DFT results

1. AgBiMo4O14 [I4], electrons: r2SCAN with spin–orbit coupling Seebeck coefficient (1e+18 cm⁻³ doping, 300 K) -647 μV/K, Seebeck coefficient (1e+19 cm⁻³ doping, 300 K) -449 μV/K, Seebeck coefficient (1e+20 cm⁻³ doping, 300 K) -253 μV/K, Seebeck coefficient (1e+21 cm⁻³ doping, 300 K) -77 μV/K